Computed values

Al(CH₃)Cl on the (100) surface of rhodium by rev-vdW-DF2 (remark: this method missed its lab check; some starts fell apart, so it may be short-lived) -> formation energy (against Al(s), CH4(g), HCl(g) and H2(g)) -2.72 eV
atomic H adsorbed on Ru(0001) precovered with 1.9 hfac per nm², 1.59 nm² cell, hfac: hexafluoroacetylacetonate by optB88-vdW//rev-vdW-DF2 (remark: the same calculation in rev-vdW-DF2 missed its lab check on clean surfaces) -> formation energy (against H2(g)) -0.60 eV